First-principles data

Sb2Te(0001) contact to Sr3BiN(110)
functional: r²SCAN+rVV10 with HSE06 band edges
remark: this method failed a lab check: a barrier's change between two metals on one substrate
electron barrier: 0.887 eV